At the DFT-r2SCAN level, K₂InCl₅·H₂O (space group Pnma) shows an electron DOS effective mass of 0.54 m_0, an effective density of states in the conduction band at room temperature of 1e+19 per cm³, an energy offset of the second conduction band from the first of 0.45 eV, a hole effective mass of 12 m_0, a density of states effective mass of holes of 10 m_0 and a VB effective density of states at room temperature of 8.1e+20 per cm³. According to r2SCAN+rVV10, FrCmTe4 (space group P4/nbm) has an electron DOS effective mass of 1.6 m_0, an effective density of states in the conduction band at room temperature of 4.9e+19 per cm³, an energy distance to the next-lowest conduction band with the same spin orientation of 0.00 eV, a hole effective mass of 0.55 m_0, a density of states effective mass of holes of 1.3 m_0 and a VB effective density of states at room temperature of 3.7e+19 per cm³.